DFT results

With PBEsol, we obtain for Nb2MnSe4 (C2/m) (spins alternating (010) planes) a D_calc of 6.926 g/cm³ and an average nearest-neighbor distance ⟨dNN⟩ of 2.559 Å.

Calculations on Ge3H12AlN (R3m) with rVV10 (remark: without LO-TO splitting) yield a highest optical phonon frequency at Γ of 2126 1/cm.

Calculations on Ru4Cu5Al3 (P3m1) with HSE06 yield an E_f of -0.15 eV per atom.

As measured, LaIrAs (I41md) has a band gap of 0 eV (a metal, no gap). Calculations on LaIrAs (I41md) with BLYP yield a calculated bandgap energy of 0.00 eV.

Calculations on MnS2 (manganese disulphide) (P-3m1) (+2.4% biaxial strain in the (0001) plane) with PBEsol+DMFT yield a largest lasting magnetic moment of any d shell in the paramagnetic regime of 2.913 μ_B and a maximum instantaneous local moment of a d shell of 3.188 μ_B.

Calculations on C22H18O2 (P-1) (at 1 GPa) with rVV10 yield a frequency of the lowest Γ-point optical mode (negative values denote imaginary frequencies) of 49.54 1/cm.

Calculations on an isolated sheet of SnGeBi4Se8 (+1% biaxial strain in its plane) with r2SCAN+rVV10 (remark: doubtful) yield an ionisation energy of 5.83 eV.

With SevenNet-0 (machine-learned potential), we obtain for BaSrAg2PSb (Imm2) an average volume per atom of 28.4 Å^3/atom.